DFT results

rhombohedral Au2Ag2SnSb (space group R3m, #160) by DFT-PBEsol => resistivity ρ at 300 K 30.1 micro-ohm cm